Task: estimate the r2SCAN meta-GGA result for BaAu4Sn4 (C2/m).
Answer: permittivity at 633 nm (ε1) -8.9 and permittivity at 633 nm (ε2) 18

Q: What does r2SCAN meta-GGA give for BaAuGaGe$_{2}$ (I-4m2)?
A: The permittivity at 633 nm (ε1) is 1.4 and the permittivity at 633 nm (ε2) is 24.

Q: What does r2SCAN meta-GGA give for Mn (I4/mmm)?
A: The permittivity at 633 nm (ε1) is 3.5 and the permittivity at 633 nm (ε2) is 8.1.

Q: What does r2SCAN meta-GGA give for ordered AgGa$_{0.75}$Al$_{0.25}$ (C2/m)?
A: The permittivity at 633 nm (ε1) is -24 and the permittivity at 633 nm (ε2) is 22.

Task: estimate the r2SCAN meta-GGA result for SrRhPtGa$_{2}$ (P4/nmm).
Answer: permittivity at 633 nm (ε1) -9.3 and permittivity at 633 nm (ε2) 21

Q: What does r2SCAN meta-GGA give for Hf$_{2}$Au$_{2}$In (P4$_{2}$/mnm)?
A: The permittivity at 633 nm (ε1) is -0.25 and the permittivity at 633 nm (ε2) is 26.

Q: What does r2SCAN meta-GGA give for LaIrPH (P4/nmm)?
A: The permittivity at 633 nm (ε1) is 6.5 and the permittivity at 633 nm (ε2) is 16.

Q: What does r²SCAN+rVV10 give for LaCuSb$_{2}$ (P4/nmm)?
A: The permittivity at 633 nm (ε1) is 7.7 and the permittivity at 633 nm (ε2) is 14.